Q: What does r²SCAN on HSE06 geometries give for a Bi$_{\mathrm{Si}}$-v$_{\mathrm{Si}}$ pair in Si (net charge -1, S = 1 spin state, roughly trigonal (C_3v)) (remark: such values missed their lab check; not corrected for spin contamination)?
A: The electron spin dipole-dipole part of the fine-structure parameter D is 469 MHz and the magnitude of the spin-spin contribution to the fine-structure parameter E is 0.00 MHz.

Task: estimate the DD-PBE0 on HSE06 geometries result for a N$_{\mathrm{O}}$-v$_{\mathrm{Mg}}$ pair in Mg1 O1 (charge state +1, S = 1, approximately Cs symmetry) (remark: such values missed their lab check; not corrected for spin contamination).
Answer: electron spin dipole-dipole part of the fine-structure parameter D 43188 MHz and magnitude of the spin-spin contribution to the fine-structure parameter E 179 MHz

Task: estimate the r²SCAN on HSE06 geometries result for a N$_{\mathrm{O}}$-v$_{\mathrm{Al}}$ pair in theta-Al$_{2}$O$_{3}$ in C2/m, No. 12 (charge 0, spin 1, on the Al site with 4 O at a mean 1.77 Å and the O site with 3 Al at a mean 1.83 Å, about Cs symmetry) (remark: such values missed their lab check; not corrected for spin contamination).
Answer: electron spin dipole-dipole part of the fine-structure parameter D 42347 MHz and magnitude of the spin-spin contribution to the fine-structure parameter E 280 MHz

Task: estimate the PBEsol on HSE06 geometries result for a N$_{\mathrm{O}}$-N$_{\mathrm{O}}$ pair in Ga1 In1 O4 Zn1 in P2/m, No. 10 (Ga and Zn in ordered rows, charge +2, total spin 1, O sites with 2 Ga, 2 Zn at mean 1.99 Å and with 3 In, 1 Zn at mean 2.12 Å, close to C1) (remark: such values missed their lab check; the ground state is unsure; not corrected for spin contamination).
Answer: electron spin dipole-dipole part of the fine-structure parameter D 16622 MHz and magnitude of the spin-spin contribution to the fine-structure parameter E 192 MHz

Task: estimate the DD-PBE0 on HSE06 geometries result for a P$_{\mathrm{Si}}$-v$_{\mathrm{Si}}$ pair in 3C-SiC (3C phase, 0 charge state, spin-3/2 state, near-Cs symmetry) (remark: such values missed their lab check; not corrected for spin contamination; values under 150 MHz may be the supercell's).
Answer: electron spin dipole-dipole part of the fine-structure parameter D 510 MHz and magnitude of the spin-spin contribution to the fine-structure parameter E 7 MHz